Computed values

formula; method; E_f (relative to the atom in c-Si and the same-charge host) [eV]; site energy difference (final site minus initial site) [eV]
O–Si(IV)–O migration pathway of hydrogen at the interface between Si(001) and SiO2 for charge state +1 (structure B strained by -1.5%, around site 15, Si–O–Si bridges of 143° and 135°); PET-MAD (a learned potential); 0.117; 0.0446